DFT results

## MgO3Si (space group Ibam, #72), sheared by +1.12% between the [001] and [010] axes
HSE results
wavenumber of the lowest-lying optical phonon at the Brillouin zone centre (negative if imaginary): 29.39 cm-1